DFT results

- Ba2Pt2Sn (Immm): DFT-r2SCAN mean Bader basin volume (Ba) 26.6 Å³, mean Bader basin volume (Pt) 27.9 Å³, mean Bader basin volume (Sn) 29.0 Å³
- Ra2SrRuO6 (Fm-3m): DFT-r2SCAN mean Bader basin volume (Ra) 26.7 Å³, mean Bader basin volume (Sr) 14.9 Å³, mean Bader basin volume (Ru) 9.1 Å³, mean Bader basin volume (O) 13.8 Å³
- vacancy-ordered double perovskite Br<sub>6</sub>Cs<sub>2</sub>Te: r2SCAN+rVV10 mean Bader basin volume (Cs) 37.9 Å³, mean Bader basin volume (Te) 19.3 Å³, mean Bader basin volume (Br) 37.6 Å³
- BF<sub>7</sub>Sn<sub>2</sub> (Pnma): r2SCAN+rVV10 mean Bader basin volume (Sn) 23.4 Å³, mean Bader basin volume (B) 1.0 Å³, mean Bader basin volume (F) 14.9 Å³
- As<sub>3</sub>Sc<sub>6</sub>Se<sub>2</sub>Te (C2/m): DFT-r2SCAN mean Bader basin volume (Sc) 11.5 Å³, mean Bader basin volume (As) 30.3 Å³, mean Bader basin volume (Te) 35.2 Å³, mean Bader basin volume (Se) 30.7 Å³
- CrF<sub>6</sub>Ra (C2/m): r2SCAN+U mean Bader basin volume (Ra) 26.4 Å³, mean Bader basin volume (Cr) 6.3 Å³, mean Bader basin volume (F) 14.2 Å³
- B<sub>2</sub>LaRhRu (F222): DFT-r2SCAN mean Bader basin volume (La) 20.5 Å³, mean Bader basin volume (Ru) 17.4 Å³, mean Bader basin volume (Rh) 17.8 Å³, mean Bader basin volume (B) 9.9 Å³
- Rb3Np2ZrS6 (C2/m): r2SCAN+rVV10 mean Bader basin volume (Rb) 26.9 Å³, mean Bader basin volume (Np) 21.3 Å³, mean Bader basin volume (Zr) 14.1 Å³, mean Bader basin volume (S) 30.8 Å³
- TlUO3Cl (P21/m): r2SCAN+rVV10 mean Bader basin volume (Tl) 29.5 Å³, mean Bader basin volume (U) 15.1 Å³, mean Bader basin volume (O) 15.4 Å³, mean Bader basin volume (Cl) 29.4 Å³
- Pt<sub>2</sub>Ti<sub>3</sub>Zn (Pmma): DFT-r2SCAN mean Bader basin volume (Ti) 10.4 Å³, mean Bader basin volume (Pt) 22.2 Å³, mean Bader basin volume (Zn) 16.4 Å³
- TiNb2Te2Se4 (Cm): r2SCAN+rVV10 mean Bader basin volume (Ti) 10.9 Å³, mean Bader basin volume (Nb) 14.2 Å³, mean Bader basin volume (Te) 33.3 Å³, mean Bader basin volume (Se) 27.8 Å³
- Si<sub>3</sub>ZnZr<sub>5</sub> (P6<sub>3</sub>/mcm): DFT-r2SCAN mean Bader basin volume (Zr) 15.4 Å³, mean Bader basin volume (Zn) 17.3 Å³, mean Bader basin volume (Si) 23.7 Å³
- Al<sub>2</sub>La<sub>3</sub>Zn<sub>9</sub> (Immm): DFT-r2SCAN mean Bader basin volume (La) 22.5 Å³, mean Bader basin volume (Zn) 19.2 Å³, mean Bader basin volume (Al) 16.6 Å³
- C<sub>8</sub>H<sub>14</sub>S<sub>4</sub> (P-1): r2SCAN+rVV10 mean Bader basin volume (C) 8.5 Å³, mean Bader basin volume (H) 6.3 Å³, mean Bader basin volume (S) 24.3 Å³
- TaTi<sub>2</sub> (P6/mmm): DFT-r2SCAN mean Bader basin volume (Ti) 13.5 Å³, mean Bader basin volume (Ta) 25.9 Å³
- Sc2Ti4Ga3C3 (C2/c): DFT-r2SCAN mean Bader basin volume (Sc) 11.1 Å³, mean Bader basin volume (Ti) 9.7 Å³, mean Bader basin volume (Ga) 23.0 Å³, mean Bader basin volume (C) 14.1 Å³
- EuRuOsP2 (I-4m2): DFT-r2SCAN mean Bader basin volume (Eu) 18.9 Å³, mean Bader basin volume (Ru) 16.2 Å³, mean Bader basin volume (Os) 18.3 Å³, mean Bader basin volume (P) 17.2 Å³
- Pd<sub>12</sub>TiV<sub>3</sub> (P4/mmm): DFT-r2SCAN mean Bader basin volume (Ti) 9.5 Å³, mean Bader basin volume (V) 10.3 Å³, mean Bader basin volume (Pd) 16.2 Å³
- C<sub>26</sub>H<sub>42</sub>N<sub>4</sub> (P-1): r2SCAN+rVV10 mean Bader basin volume (C) 8.5 Å³, mean Bader basin volume (H) 6.7 Å³, mean Bader basin volume (N) 9.6 Å³
- O<sub>2</sub>RbTm (R-3m): DFT-r2SCAN mean Bader basin volume (Rb) 22.2 Å³, mean Bader basin volume (Tm) 12.6 Å³, mean Bader basin volume (O) 15.3 Å³
- Cu<sub>2</sub>Mg<sub>8</sub>Pd (Immm): DFT-r2SCAN mean Bader basin volume (Mg) 7.8 Å³, mean Bader basin volume (Pd) 52.6 Å³, mean Bader basin volume (Cu) 43.5 Å³
- IS<sub>2</sub>SbSr (P2<sub>1</sub>/m): r2SCAN+rVV10 mean Bader basin volume (Sr) 20.1 Å³, mean Bader basin volume (Sb) 27.5 Å³, mean Bader basin volume (S) 30.3 Å³, mean Bader basin volume (I) 55.2 Å³
- Zr2Ni6Rh (C2/m): DFT-r2SCAN mean Bader basin volume (Zr) 13.1 Å³, mean Bader basin volume (Ni) 12.7 Å³, mean Bader basin volume (Rh) 16.2 Å³
- La5ZnGe2 (I4/mcm): DFT-r2SCAN mean Bader basin volume (La) 28.1 Å³, mean Bader basin volume (Zn) 33.7 Å³, mean Bader basin volume (Ge) 30.4 Å³
- Ru<sub>3</sub>Sc<sub>2</sub>Zn (R-3m): DFT-r2SCAN mean Bader basin volume (Sc) 11.2 Å³, mean Bader basin volume (Ru) 20.3 Å³, mean Bader basin volume (Zn) 14.1 Å³
- F<sub>7</sub>Li<sub>4</sub>Ti (Imm2): r2SCAN+U mean Bader basin volume (Li) 2.9 Å³, mean Bader basin volume (Ti) 8.1 Å³, mean Bader basin volume (F) 16.5 Å³
- Co<sub>2</sub>PtSc<sub>4</sub> (R-3m): DFT-r2SCAN mean Bader basin volume (Sc) 12.1 Å³, mean Bader basin volume (Co) 25.2 Å³, mean Bader basin volume (Pt) 26.0 Å³
- GaO<sub>6</sub>SbSn (P-31c): DFT-r2SCAN mean Bader basin volume (Ga) 6.8 Å³, mean Bader basin volume (Sn) 10.1 Å³, mean Bader basin volume (Sb) 8.7 Å³, mean Bader basin volume (O) 12.3 Å³
- AuGd<sub>2</sub> (Pnma): DFT-r2SCAN mean Bader basin volume (Gd) 21.6 Å³, mean Bader basin volume (Au) 37.9 Å³
- C<sub>4</sub>Ca<sub>3</sub>O<sub>12</sub>Pb (R32): DFT-r2SCAN mean Bader basin volume (Ca) 12.1 Å³, mean Bader basin volume (Pb) 22.1 Å³, mean Bader basin volume (C) 3.3 Å³, mean Bader basin volume (O) 15.9 Å³
- AgCu<sub>4</sub>Dy (F-43m): DFT-r2SCAN mean Bader basin volume (Dy) 15.2 Å³, mean Bader basin volume (Cu) 13.6 Å³, mean Bader basin volume (Ag) 18.8 Å³
- AgBa<sub>2</sub>Si (R3m): r2SCAN+rVV10 mean Bader basin volume (Ba) 44.7 Å³, mean Bader basin volume (Ag) 26.9 Å³, mean Bader basin volume (Si) 32.3 Å³